{"compound": "low-density amorphous structure of InGaZnO4 at 5.24 grams per cubic centimetre", "system": "Zn atom (bonded to 4 O; 3.55 Å from the defect) at an O vacancy holding two H (charge 0; as two H on metals; the missing O was bonded to 2 Ga and 1 Zn; nearest metals Zn at 1.7 Å, Ga at 2.0 Å, Ga at 2.7 Å, Zn at 2.8 Å and Zn at 3.5 Å)", "method": "DFT (r2SCAN)", "remark": "such values missed their lab check; a learned potential made the glass; includes a lasting rearrangement of the glass", "quadrupole coupling C_Q of ⁶⁷Zn [MHz]": -16.3, "field-gradient asymmetry η": 0.66}